Computed values

Crystal; Space group; System; observed; Method; Remark; Result
Sc5Ti3N8; R-3m, rhombohedral; In-on-Sc substitution (site 3 of 3), on 1 of 10 sublattice sites; -; DFT-r2SCAN; -; "lattice constant a 6.208 Å; lattice constant c 15.30 Å; mean distance from the doped site to its 6 nearest neighbours 2.276 Å; change in volume per atom 0.935 %"
KNa2YCl6; R-3; -; -; PET-MAD-S 1.6+D3(BJ) (machine-learned potential); -; "shear modulus (Hill average) 7.39 GPa; Young's modulus (Hill average) 19.82 GPa; elastic constant C11 26.96 GPa; elastic constant C12 14.09 GPa; elastic constant C13 18.48 GPa; elastic constant C33 34.26 GPa"
In5AsSb4; Cm; neutral Sb vacancy (site 2 of 4), 30-atom cell, from the pure elements; -; OFR2; doubtful: it includes the strain energy of another functional's geometry; formation energy 2.52 eV
tetradymite-type Bi2Te2Se; R-3m, rhombohedral; -; a = 4.298 Å (tetradymite type); r²SCAN+D3(BJ); -; "lattice constant a 4.303 Å; lattice constant c 30.99 Å"
ordered Hf0.2Zr0.8Se1.4Te0.6; P3m1, trigonal; neutral Hf-on-Zr antisite defect (site 2 of 4), 45 atoms per supercell; -; r²SCAN+D3(BJ); -; "mean outward shift of the defect site's first shell of neighbours -0.021 Å; largest shift of a host atom 0.030 Å"
BaMg2PtSi; I4mm, tetragonal; neutral native Si interstitial, 25-atom supercell, referenced to the pure elements; -; DFT-r2SCAN; -; formation energy 0.89 eV
Na2Li2NpO5; Cm, monoclinic; -; -; DFT-HSE06; doubtful: it includes the strain energy of another functional's geometry; energy of mixing from Na4NpO5 and Li4NpO5 in the I4/m structure 26.39 meV/atom
EuCu2Al; C2/m, monoclinic; -; -; DFT-PBEsol; -; volume 19.0 Å³/atom
MgLaCu2Si2; C2/m; neutral La vacancy, 24-atom cell; -; DFT-PBEsol; doubtful: it relaxed to a cell whose proportions differ from the given one's by over 8%; density of states within about 0.4 eV of the Fermi level 0.375 states/eV per atom
LaNiAgSi2(100) surface; P4/nmm, tetragonal; 8.3 Å slab; -; r²SCAN+rVV10; -; work function 3.98 eV
MnNi2; -; thin film exposing the (001) face, ~11 Å thick ({100} of the parent cubic lattice), outermost Mn replaced by Fe; -; DFT-HSE06; -; calculated band gap 0.00 eV
ordered Ga0.625Al0.375Te0.125Se0.875; P3m1, trigonal; Br-on-Se substitution (site 3 of 7), on 1 of 21 sublattice sites; -; r²SCAN+D3(BJ)-ATM; doubtful: the moment doesn't fit the electron count, so bands are partly filled on this k-mesh; "net spin moment of the cell 0.628 μB; largest spin moment on one atom 0.031 μB"